Computed values

HSE06 ΔSCF on r²SCAN+rVV10 geometries predicts that a surface C atom (bonded to 3 H, and to N of the adsorbate; 0.5 Å above the adsorbate-free surface's top heavy atom) beside reacted aniline (split into C7H9N (with CH3 from the slab, with no bond to the surface) and H (on O)) on OCH3-terminated α-cristobalite SiO2(101) (4.9 OCH3/nm²) (surface coverage 0.61 nm⁻²) (remark: its lab check passed, but had no case like this; other products may be lower) has a C 1s binding energy (referenced to the vacuum level of the adsorbate-free surface, calibrated to one measured line) of 290.43 eV. hybrid DFT (HSE06) gives Lu on Hf's site next to interstitial Li in monoclinic HfO2 (space group P21/c) (in its lowest form at each charge) (remark: the supercell may bias an open shell's anisotropy; not checked against measurements) a lowest eigenvalue of the elastic dipole tensor in charge state +1, with the Fermi level at the VBM (positive for lattice expansion) of 7.0 eV, an elastic dipole tensor, middle principal component, q = +1, EF at VBM, positive if the defect expands the lattice of 9.1 eV and a highest elastic dipole principal value for the defect with charge +1, Fermi level at the top of the valence band (expansion positive) of 16.9 eV. r²SCAN+rVV10 gives a C atom (in C2H5S; bonded to 2 H, C and S) of reacted EtSH (split into C2H5S (on Y) and H (on O)) on hydroxylated bixbyite Y2O3(111) substrate with 3.1 × 10¹⁴ bridging OH groups/cm² (surface coverage 0.52 nm⁻²) (remark: other products may be lower) a d_min(C–H) of 1.09 angstrom, a distance from C to its farthest bonded H neighbor of 1.10 angstrom, a carbon–carbon bond length of 1.52 angstrom, an internuclear distance of the carbon-sulfur bond of 1.83 angstrom and a perpendicular height above the outermost heavy atom of the adsorbate-free substrate of 1.8 angstrom. harmonic transition-state theory on r²SCAN+rVV10//rev-vdW-DF2 predicts that the reaction Cu(hfac)(vtms)* → Cu(vtms)* + hfac* on Al/Cu-terminated η2-CuAl(001) (axes b < c < a) (hfac: hexafluoroacetylacetonate, vtms: vinyltrimethylsilane, SiC5H12) (remark: the same calculation in rev-vdW-DF2 missed its lab check on barriers; it probably has a faster way to split) has a log10(kf/s⁻¹) at 200 °C of 7.6, a log10(kf/s⁻¹) at 300 °C of 8.4, a log10(kf/s⁻¹) at 400 °C of 9.1, a log10 of the reverse rate constant in s⁻¹ at 300 °C, per site at unit coverages of 5.9 and a log₁₀ of the surface reaction probability per collision from the gas phase at 300 °C of 0.0. DFT (PBEsol) gives N on Sb's site in AlSb (space group F-43m) (charge -1, 1 unpaired electron) (remark: its small supercell probably lowers the symmetry) a distance between N and its 4 nearest Al neighbours of 2.02 angstrom and a stretching force constant between nitrogen and each of its 4 nearest aluminum atoms of 3.8 eV/Å². HSE06 on r²SCAN geometries gives an O atom (bonded to 1 In and 3 Zn; 1.69 Å from the defect) at interstitial H (charge +1; as a hydroxyl; nearest metals Zn at 2.4 Å, Zn at 2.4 Å, Zn at 2.5 Å, Zn at 2.6 Å and Zn at 2.7 Å) in amorphous In-Zn oxide (In:Zn = 1:5) (remark: such values missed their lab check; a learned potential made the glass; includes a lasting rearrangement of the glass) a ¹⁷O quadrupolar coupling constant C_Q of 0.77 MHz. binary-encounter-Bethe (BEB) theory on Hartree-Fock orbitals with an ωB97M-V threshold gives gaseous InCl2(Me-amd) (name: dichloro(N,N'-dimethylacetamidinato)indium) (remark: this method missed its lab check) a peak total electron-impact ionisation cross-section of 22.9 Å². r²SCAN+rVV10 gives the etch step SOCl2(g) → Cl (on 1 Ga) + SOCl (on 1 Ga and 1 N) (SOCl2 breaking its S-Cl bond) on bare GaN(10-10) slab (0.99 nm² supercell) (remark: not checked against measurements; a lower product lies off this path) an E_rxn (product minus isolated reactants) of -3.89 eV. optB86b-vdW on r²SCAN geometries gives lanthanum diffusing by the vacancy mechanism in hexagonal tantalum nitride (TaN) (space group P-62m) (substitutional on the Ta site, paired with V_Ta) (remark: not checked against measurements; may not be converged with the cell's size; a structure wasn't relaxed in its final electronic state) a binding energy of the solute–vacancy pair (positive values mean binding) of 0.56 eV. DD-r²SCAN gives Sr on Zr's site in monoclinic ZrO2 (space group P21/c) (net spin 2 μB at charge +2 and 1 μB at charge +1, in a metastable form at charge +1) (remark: the same atoms are lower as another defect) a generalized coordinate change ΔQ, charge states +2/+1 of 2.77 amu^½ Å and a ΔR_max between charge states +2 and +1 of 0.17 angstrom. rev-vdW-DF2 predicts that inward diffusion of B at the Nb(110) surface (1.6 B atoms/nm², from its most stable site on the surface to that up to 2.15 Å deep) (remark: not checked against measurements) has a ZPE-uncorrected overall barrier of 0.64 eV, a zero-point energy correction to the barrier of -0.02 eV and a kinetic prefactor (300 °C) of 5.4e+12 s⁻¹. ωB97M-V/SMD//B3LYP-D4 gives attack by H2O2, with retention of its O–O bond, that ruptures the Nb–O bond of a NbO(OH)2-ONbO(OH)2 cluster representing Nb2O5 in aqueous medium (3 additional explicit waters, etchant concentration 1 mol/L, via initial coordination of the entering group to the metal) (remark: this method missed its lab check; no saddle was found, so a constrained structure stands in for it; includes the metal's uptake of water; the metal may hold too few waters; forms with a further bridge, which can be much lower, were left out) a ΔG‡ of TS4 (Nb–O bond scission) measured from the separated reactants at 25 °C of -18.0 kJ/mol.